pyrite-type NiS2 (110) surface, 5.9 Å thick by PBEsol → density of states N(E) averaged over approximately EF ± 0.2 eV 0.670 states/eV per atom
HfZr4N5 (I4/m, #87) by PBEsol → density of states N(E) averaged over approximately EF ± 0.2 eV 0.317 states/eV per atom
ThTl3, (111) film, about 11 Å thick, with Lu for the outermost Th by rev-vdW-DF2 (remark: doubtful) → density of states N(E) averaged over approximately EF ± 0.2 eV 0.707 states/eV per atom
B2 TiFe (110) surface, 16.5 Å thick by PBEsol → density of states N(E) averaged over approximately EF ± 0.2 eV 0.560 states/eV per atom